compound  case  method  remark  smallest principal component of the static permittivity tensor  intermediate principal value of the static permittivity tensor  static dielectric constant κ along the highest-permittivity principal axis
perovskite (SrTiO3)_4 cell with 1 O missing and Y occupying 2 of the Ti positions  lowest arrangement found, stress-free, space group Pm, pseudocubic axes a ≤ b ≤ c, single domain at 0 K and fixed strain  DFT (PBEsol)  the same calculation in r2SCAN+rVV10 missed its lab check; omits the quantum motion that keeps real SrTiO3 non-polar  16.9  20.0  28.0
In/Cl co-substituted rutile TiO2 (1 Ti-site In and 1 O-site Cl per 8 f.u.)  lowest arrangement found, stress-free, space group Cm, the ideal rutile cell's axes a ≤ b, single domain at 0 K and fixed strain  r2SCAN+rVV10 with PBEsol's Born charges and ε∞  this method missed its lab check; a very soft mode makes the permittivity uncertain along one axis; the cell is polar, so this may be a frozen ferroelectric's response; undoped rutile TiO2 comes out much too soft  22.9  48.3  630
TiO2:Al (rutile, 2 Al_Ti + 1 V_O in 24 f.u.)  lowest arrangement found, stress-free, space group Cm, the ideal rutile cell's axes a ≤ b, single domain at 0 K and fixed strain  DFT (PBEsol)  the same calculation in r2SCAN+rVV10 missed its lab check; a very soft mode makes the permittivity uncertain along one axis; functionals disagree over twofold along one direction; functionals disagree on whether it's polar; the cell is polar, so this may be a frozen ferroelectric's response; undoped rutile TiO2 comes out much too soft  159  185  1310
TiO2:Sc (rutile, 2 Sc_Ti + 1 V_O in 8 f.u.)  lowest arrangement found, (110) film clamped to the lattice of IrO2, space group Imm2, the ideal rutile cell's axes a ≤ b, single domain at 0 K and fixed strain  r2SCAN+rVV10 with PBEsol's Born charges and ε∞  this method missed its lab check; for one orientation of the dopants; undoped rutile TiO2 comes out much too soft  18.8  40.4  54.2
SrTiO3 (perovskite, 4 f.u. cell, 1 La in place of Sr, 1 Al in place of Ti)  lowest arrangement found, (001) film at +1% biaxial strain, space group P1, pseudocubic axes a ≤ b, single domain at 0 K and fixed strain  DFT (LDA)  the same calculation in r2SCAN+rVV10 missed its lab check; for one orientation of the dopants; the cell is polar, so this may be a frozen ferroelectric's response; omits the quantum motion that keeps real SrTiO3 non-polar  51.8  132  201
rutile-type TiO2  (111) film clamped to the lattice of WO2, space group C2/c, the ideal rutile cell's axes a ≤ b, single domain at 0 K and fixed strain  DFT (PBEsol)  the same calculation in r2SCAN+rVV10 missed its lab check; undoped rutile TiO2 comes out much too soft  42.9  104  168
CaTiO3 with the perovskite structure  (001) film at +3% biaxial strain, space group Pmn21, pseudocubic axes a ≤ b, single domain at 0 K and fixed strain  DFT (PBEsol)  the same calculation in r2SCAN+rVV10 missed its lab check; the cell is polar, so this may be a frozen ferroelectric's response; r2SCAN+rVV10 overestimates undoped CaTiO3's permittivity  36.4  48.8  58.9
perovskite CaTiO3 with 4 Ti replaced by Hf in a supercell of 8 formula units  one quasi-random cell, stress-free, space group P1, pseudocubic axes a ≤ b ≤ c, single domain at 0 K and fixed strain  r2SCAN+rVV10 with PBEsol's Born charges and ε∞  this method missed its lab check; the cell is polar, so this may be a frozen ferroelectric's response; r2SCAN+rVV10 overestimates undoped CaTiO3's permittivity  35.3  41.8  52.2
rutile-type TiO2–GeO2 superlattice with (100) interfaces  1 and 1 cation planes in turn, stress-free, space group Cmmm, the ideal rutile cell's axes, single domain at 0 K and fixed strain  DFT (LDA)  the same calculation in r2SCAN+rVV10 missed its lab check; undoped rutile TiO2 comes out much too soft  23.1  33.8  113
rutile TiO2 with 2 Sc for Ti and 1 O vacancy in 8 formula units  lowest arrangement found, (001) film at +2% biaxial strain, space group Imm2, the ideal rutile cell's axes a ≤ b, single domain at 0 K and fixed strain  DFT (LDA)  the same calculation in r2SCAN+rVV10 missed its lab check; undoped rutile TiO2 comes out much too soft  18.3  37.7  73.8
anatase TiO2 supercell of 16 formula units with 2 Ti replaced by Gd and 1 O vacancy  lowest arrangement found, stress-free, space group P1, the ideal anatase cell's axes a ≤ b, single domain at 0 K and fixed strain  DFT (PBEsol)  the same calculation in r2SCAN+rVV10 missed its lab check; the anatase cell is probably only metastable; the cell is polar, so this may be a frozen ferroelectric's response  21.8  38.7  50.5
anatase polymorph of TiO2 with 1 Y and 1 Ta incorporated substitutionally at Ti sites for every 8 formula units  lowest arrangement found, stress-free, space group P1, the ideal anatase cell's axes a ≤ b, single domain at 0 K and fixed strain  r2SCAN+rVV10 with PBEsol's Born charges and ε∞  this method missed its lab check; the cell is polar, so this may be a frozen ferroelectric's response  21.5  53.0  58.9